Computed values

At the r2SCAN meta-GGA level, a neutral Mn vacancy in MnRu2As (P4/mmm) (32-atom cell) shows a density of states within about 0.4 eV of the Fermi level of 0.554 states/eV per atom, a spin polarisation near the Fermi level of 53.25 %, a net spin moment of the cell of 24.21 μB and a largest spin moment on one atom of 3.637 μB.

At the r2SCAN meta-GGA level, Sc4Y(110) (I4/m, No. 87) (15.5 Å thick) shows a mean distance to the nearest neighbour of 3.219 Å, a distance between the film's outermost nuclei of 14.45 Å and a shortest distance between two atoms of 3.122 Å.

According to r2SCAN meta-GGA, a neutral missing gold atom in AuFe2Hf5 (I4/mcm, No. 140) (supercell of 32 atoms) has a mean outward shift of the defect site's first shell of neighbours of -0.004 Å and a largest shift of a host atom of 0.107 Å.

According to HSE06 hybrid DFT, In5SbP2S3 (Pmm2, No. 25) has a mean distance from P to its 4 nearest neighbours of 2.560 Å.

At the r2SCAN meta-GGA level, a neutral missing titanium atom (site 2 of 3) in Ti5ZrC6 (C2/m, No. 12) (supercell of 36 atoms) shows a density of states within about 0.4 eV of the Fermi level of 0.236 states/eV per atom.

According to rSCAN, Mn substituting for Mo in Ta2WMo (Fm-3m) (1 in 8) (remark: doubtful: it includes the strain energy of another functional's geometry) has a substitution energy of 0.51 eV.

According to DFT (PBEsol), SnCoRh2(100) (I4/mmm, No. 139) (4.0 Å thick) has a work function of 4.73 eV.

At the HSE06 hybrid DFT level, a neutral missing iodine atom in ordered Mg0.5Hg0.5I (P63/mmc, No. 194) (supercell size: 32 atoms, reference: pure elements) shows a defect formation energy of 3.51 eV.

According to DFT-LDA, a neutral K vacancy in RbKAuSb (Ama2) (32-atom cell) (remark: doubtful) has a net spin moment of the cell of 0.009 μB and a largest spin moment on one atom of 0.001 μB.

At the DFT (PBEsol) level, Sn2ZnAg6(110) (Immm, No. 71) (5.7 Å thick) shows a surface energy of 0.51 J/m2.

According to HSE06 hybrid DFT, ZnCdHg4S2Se4 (Cm) has a calculated band gap of 0.71 eV.

According to HSE06 hybrid DFT, Zr4Ti3SnO16 (Pmm2) has an energy of formation of -3.13 eV/atom.

According to r2SCAN-L, Fe3Co7 (P-6m2) has a density of states within about 0.4 eV of the Fermi level of 1.040 states/eV per atom, a spin polarisation near the Fermi level of -68.29 % and a largest spin moment on one atom of 2.548 μB.

At the r2SCAN+D3(BJ)-ATM level, a neutral antimony-on-tellurium antisite defect (next to 2 Bi, 3 Li and 1 Sb) in BiLi2SbTe4 (P2/m, No. 10) (supercell size: 32 atoms, reference: pure elements) (remark: doubtful: it includes the strain energy of another functional's geometry) shows a defect formation energy of 1.28 eV.

At the r2SCAN+SOC level, cadmium on the indium site in InScY2N4 (C2/m, No. 12) (1 of 4 replaced) shows a substitution energy of 1.69 eV.

At the DFT (PBEsol) level, selenium on the iodine site in NaICl2 (P63/mmc, No. 194) (1 of 8 replaced) shows a substitution energy of 1.45 eV.

According to rVV10, aluminum on the tin site (site 2 of 2) in Sn2NbZrS8 (Pm, No. 6) (1 of 8 replaced) has a density of states within about 0.4 eV of the Fermi level of 0.215 states/eV per atom.

According to r2SCAN meta-GGA, aluminum on the tin site in SnPd2 (Pnma, No. 62) (1 of 8 replaced) has a lattice constant a of 5.700 Å, a lattice constant b of 4.280 Å, a lattice constant c of 8.121 Å, a mean distance from the doped site to its 10 nearest neighbours of 2.712 Å and a change in volume per atom of -1.736 %.

At the r2SCAN meta-GGA level, arsenic on the tin site in Sn2Ir (Fm-3m, No. 225) (1 of 16 replaced) shows a lattice constant a of 6.348 Å, a mean distance from the doped site to its 4 nearest neighbours of 2.705 Å and a change in volume per atom of -0.642 %.

At the r2SCAN+D4+SOC level, an ultrathin sheet of Bi3Te4 (R-3m, No. 166) (1L) shows a work function of 4.62 eV.

At the N12 level, LuLiS2(001) (I41/amd, No. 141) (8.1 Å thick) shows an electron affinity of 2.78 eV.

At the DFT (PBEsol) level, Ca3Pt2Au (Cmmm) (remark: without LO-TO splitting) shows a top optical phonon of 214 cm-1.

According to rMS-RPBEl, a neutral niobium-on-ruthenium antisite defect in Ru2NbZr (P4/mmm, No. 123) (supercell size: 32 atoms, reference: pure elements) (remark: doubtful: it includes the strain energy of another functional's geometry) has a defect formation energy of -0.06 eV.

According to HSE06 hybrid DFT, the (010) surface of CoAsS (Pca21) (11.0 Å film) has a mean distance to the nearest neighbour of 2.227 Å, a distance between the film's outermost nuclei of 9.573 Å and a shortest distance between two atoms of 2.139 Å.